When P replacing S (PS) in zinc-blende ZnS (charge +3, C1 symmetry, local vibrational mode: the highest of 4 found about its light atoms, mainly a stretch of S-P) is calculated with r2SCAN (remark: the defect has a further local mode, which wasn't calculated; the cell may be too small), the isotope shift of the harmonic wavenumber (³⁴S in place of ³²S at an S 2.17 Å from the defect's P) is -4.0 cm-1.

We ran r2SCAN on C on As's site next to C on As's site in cubic BAs (space group F-43m) (charge 0, Cs symmetry, local vibrational mode: the highest of 12 found about its light atoms, mainly a stretch of B-C) (remark: the structure may be metastable in r2SCAN; a nearby empty level may soften the modes too much; further local modes may be missing) and found that its isotope shift of the harmonic wavenumber (¹³C in place of ¹²C at both of the defect's C) is -19.9 cm-1 and its isotope shift of the harmonic wavenumber (¹⁰B in place of ¹¹B at a B 1.59 Å from the defect's C) is 20.2 cm-1.

When the H–S complex (H_i–S_As) in zinc-blende gallium(III) arsenide (space group F-43m, No. 216) (charge 0, C3v symmetry, local vibrational mode: the 3rd highest of 4, 2-fold degenerate) is calculated with r2SCAN (remark: may lie within the host's longitudinal optical band), the isotope shift of the harmonic wavenumber (³⁴S in place of ³²S at the defect's S) is -2.5 cm-1.

We ran r2SCAN on the Si–Cd complex (SiGa–CdGa) in wurtzite gallium(III) nitride (space group P63mc, No. 186) (charge 0, C1 symmetry, local vibrational mode: the 9th highest of 10 found about its light atoms, in a phonon gap) (remark: its lab check passed, but had no case like this; the defect has a further local mode, which wasn't calculated) and found that its isotope shift of the harmonic wavenumber (³⁰Si in place of ²⁸Si at the defect's Si) is -6.0 cm-1.

When the Si–N complex (SiGe–NGe) in diamond-cubic germanium (at the measured lattice, charge -1, Cs symmetry, local vibrational mode: the 5th highest of 5, an asymmetric Ge-Si-Ge stretch) is calculated with r2SCAN, the isotope shift of the harmonic wavenumber (³⁰Si in place of ²⁸Si at the defect's Si) is -8.2 cm-1 and the isotope shift of the harmonic wavenumber (¹⁵N in place of ¹⁴N at the defect's N) is -0.6 cm-1.

We ran r2SCAN on the Y–Si complex (YHf–SiHf) in polar orthorhombic hafnia (space group Pca21, No. 29) (charge -1, C1 symmetry, local vibrational mode: the 2nd highest of 3) (remark: its lab check passed, but had no case like this; may lie within the host's longitudinal optical band) and found that its isotope shift of the harmonic wavenumber (³⁰Si in place of ²⁸Si at the defect's Si) is -5.5 cm-1.

When the O–Sc complex (O_i–Sc_Si) in 4H-silicon carbide (space group P63mc, No. 186) (4H polytype, charge -1, Cs symmetry, local vibrational mode: the 3rd highest of 3, in a phonon gap) is calculated with r2SCAN (remark: its lab check passed, but had no case like this), the isotope shift of the harmonic wavenumber (¹⁸O in place of ¹⁶O at the defect's O) is -4.8 cm-1 and the isotope shift of the harmonic wavenumber (¹³C in place of ¹²C at a C 1.41 Å from the defect's O) is -6.8 cm-1.

We ran r2SCAN on the Si–Al complex (SiGe–AlGe) in alpha-quartz germania (space group P3121, No. 152) (charge -1, C1 symmetry, local vibrational mode: the 10th highest of 11, in a phonon gap) (remark: its lab check passed, but had no case like this) and found that its isotope shift of the harmonic wavenumber (³⁰Si in place of ²⁸Si at the defect's Si) is -1.7 cm-1.

When the H–P complex (H_i–P_Te) in zinc-blende cadmium telluride (charge 0, C3v symmetry, local vibrational mode: the highest of 4, mainly a stretch of P-H) is calculated with r2SCAN (remark: the structure may be metastable in r2SCAN), the isotope shift of the harmonic wavenumber (D in place of the defect's H) is -644.7 cm-1 and the harmonic H/D wavenumber ratio (D in place of the defect's H) is 1.393.

We ran r2SCAN on C on As's site next to O on As's site in zinc-blende AlAs (space group F-43m) (charge 0, Cs symmetry, local vibrational mode: the 2nd highest of 12 found about its light atoms) (remark: further local modes may be missing) and found that its isotope shift of the harmonic wavenumber (¹³C in place of ¹²C at the defect's C) is -19.6 cm-1.

We ran r2SCAN on the N–Sc complex (N_i–Sc_Al) in wurtzite aluminum nitride (space group P63mc, No. 186) (charge -3, Cs symmetry, local vibrational mode: the 3rd highest of 3, mostly of atoms other than the defect's N) and found that its isotope shift of the harmonic wavenumber (¹⁵N in place of ¹⁴N at the defect's N) is -1.9 cm-1 and its isotope shift of the harmonic wavenumber (¹⁵N in place of ¹⁴N at an N 2.33 Å from the defect's N) is -26.6 cm-1.

When the H–Be complex (H_i–Be_B) in c-boron nitride (charge 0, Cs symmetry, local vibrational mode: the 2nd highest of 2, a bend or wag of H across its bond to N) is calculated with r2SCAN, the isotope shift of the harmonic wavenumber (D in place of the defect's H) is -397.8 cm-1, the harmonic H/D wavenumber ratio (D in place of the defect's H) is 1.297 and the isotope shift of the harmonic wavenumber (¹⁵N in place of ¹⁴N at an N 1.02 Å from the defect's H) is -3.4 cm-1.

When Si on Ga's site next to Zn on Ga's site in beta-Ga2O3 (space group C2/m) (charge 0, at a 4-fold site of Ga, C1 symmetry, local vibrational mode: the 2nd highest of 4, mainly a stretch of O-Si) is calculated with r2SCAN (remark: its lab check passed, but had no case like this), the isotope shift of the harmonic wavenumber (³⁰Si in place of ²⁸Si at the defect's Si) is -10.0 cm-1 and the isotope shift of the harmonic wavenumber (¹⁸O in place of ¹⁶O at an O 1.65 Å from the defect's Si) is -15.5 cm-1.

When the vacancy–N complex (VO–NO) in rhombohedral LAO (charge +3, C1 symmetry, local vibrational mode: the only one found about its light atoms, mainly a stretch of Al-N) is calculated with r2SCAN (remark: its lab check passed, but had no case like this; may lie within the host's longitudinal optical band), the isotope shift of the harmonic wavenumber (¹⁵N in place of ¹⁴N at the defect's N) is -5.3 cm-1.

We ran r2SCAN on the vacancy–Si complex (VLa–SiLa) in hexagonal lanthana (charge -2, C1 but nearly Cs symmetry, local vibrational mode: the highest of 5, mainly a stretch of O-Si) (remark: its lab check passed, but had no case like this) and found that its isotope shift of the harmonic wavenumber (³⁰Si in place of ²⁸Si at the defect's Si) is -13.8 cm-1 and its isotope shift of the harmonic wavenumber (¹⁸O in place of ¹⁶O at an O 1.64 Å from the defect's Si) is -14.0 cm-1.

We ran r2SCAN on the H–Hf complex (H_i–Hf_Y) in bixbyite yttria (charge 0, C1 symmetry, local vibrational mode: the highest of 3) and found that its isotope shift of the harmonic wavenumber (D in place of the defect's H) is -331.5 cm-1 and its harmonic H/D wavenumber ratio (D in place of the defect's H) is 1.396.

We ran r2SCAN on the O–P complex (O_i–P_Ge) in zinc-blende SiGe (space group F-43m, No. 216) (an ordered alloy, charge +1, Cs symmetry, local vibrational mode: the highest of 7, mainly a stretch of Si-O) and found that its isotope shift of the harmonic wavenumber (¹⁸O in place of ¹⁶O at the defect's O) is -44.3 cm-1 and its isotope shift of the harmonic wavenumber (³⁰Si in place of ²⁸Si at a Si 1.60 Å from the defect's O) is -7.9 cm-1.

When the O–N complex (OP–NP) in zinc-blende indium(III) phosphide (charge +1, Cs symmetry, local vibrational mode: the 3rd highest of 6, shared by the defect's N and O) is calculated with r2SCAN (remark: the structure may be metastable in r2SCAN), the isotope shift of the harmonic wavenumber (¹⁵N in place of ¹⁴N at the defect's N) is -4.6 cm-1 and the isotope shift of the harmonic wavenumber (¹⁸O in place of ¹⁶O at the defect's O) is -2.6 cm-1.

When the Si–Hf complex (SiZr–HfZr) in monoclinic zirconium dioxide (space group P21/c, No. 14) (charge -1, C1 symmetry, local vibrational mode: the highest of 2, mainly a stretch of O-Si) is calculated with r2SCAN (remark: its lab check passed, but had no case like this), the isotope shift of the harmonic wavenumber (³⁰Si in place of ²⁸Si at the defect's Si) is -4.7 cm-1 and the isotope shift of the harmonic wavenumber (¹⁸O in place of ¹⁶O at an O 1.66 Å from the defect's Si) is -32.3 cm-1.

When the H–Zn complex (H_i–Zn_Ga) in CuAu-I ordered GaInAs2 (In and Ga in alternate (001) planes (the real alloy is mostly random), charge 0, Cs symmetry, local vibrational mode: the 3rd highest of 3, a bend or wag of H across its bond to As) is calculated with r2SCAN, the isotope shift of the harmonic wavenumber (D in place of the defect's H) is -108.2 cm-1 and the harmonic H/D wavenumber ratio (D in place of the defect's H) is 1.356.

We ran r2SCAN on Si on In's site next to Zn on In's site in bixbyite In2O3 (space group Ia-3) (charge 0, C1 symmetry, local vibrational mode: the 3rd highest of 4 found about its light atoms) (remark: its lab check passed, but had no case like this; the structure may be metastable in r2SCAN) and found that its isotope shift of the harmonic wavenumber (³⁰Si in place of ²⁸Si at the defect's Si) is -7.7 cm-1 and its isotope shift of the harmonic wavenumber (¹⁸O in place of ¹⁶O at an O 1.69 Å from the defect's Si) is -22.4 cm-1.

When N on O's site next to S on O's site in wurtzite ZnO (space group P63mc) (charge -1, C1 symmetry, local vibrational mode: the 3rd highest of 4) is calculated with r2SCAN (remark: its lab check passed, but had no case like this), the isotope shift of the harmonic wavenumber (¹⁵N in place of ¹⁴N at the defect's N) is -17.0 cm-1.